Calculated properties

- bare Co(0001) surface, surface Co atom (bonded to 9 Co, and to F and Cl of the adsorbate; 0.2 Å above the adsorbate-free surface's top heavy atom) beside reacted ClF3 (split into Cl (on Co) and 3 × F (on Co)), adsorbate coverage of 1.19 per nm²: RPBE ΔSCF on r2SCAN+rVV10 geometries (remark: its lab check passed, but had no case like this; other products may be lower; about the mean of a spin-split line) Co 2p3/2 binding energy shift relative to the substrate peak -0.22 eV
- pristine CoSi2(111) terminated by a complete Si–Co–Si triple layer, surface Co atom (bonded to 7 Si, and to Cl of the adsorbate; 0.5 Å below the adsorbate-free surface's top heavy atom; one of 2 alike) beside reacted SiCl4 (split into Cl2Si (on Co) and 2 × Cl (on Co and Si)), adsorbate coverage of 0.91 per nm²: PBEsol ΔSCF on r2SCAN+rVV10 geometries (remark: its lab check passed, but had no case like this; other products may be lower) Co 2p3/2 binding energy shift relative to the substrate peak -0.23 eV